{"formula": "hexagonal mercury oxide", "case": "Ir replacing Hg, substituted fraction x = 1/12", "xc": "DFT (LDA)", "remark": "doubtful: it includes the strain energy of another functional's geometry", "substitution energy [eV]": 1.9}
{"formula": "SrZn₂", "sg": "P6/mmm", "case": "Ga replacing Zn, substituted fraction x = 1/24", "xc": "PET-OMat-S (machine-learned potential)", "substitution energy [eV]": -0.3}